[r2SCAN] Ti₂Co₅AlB₂ (space group P4/mbm, tetragonal): density of states at the Fermi level = 0.41 per eV per atom
[r²SCAN+rVV10] KAgThCl6 (space group P-31c): m*_DOS (electrons) = 39 m0, effective conduction band density of states (300 K) = 6.2e+21 cm^-3, energy separation to the next conduction band = 0.00 eV, valence-band hole effective mass = 43 m0, hole density-of-states effective mass = 23 m0, effective density of states in the valence band at room temperature = 2.8e+21 cm^-3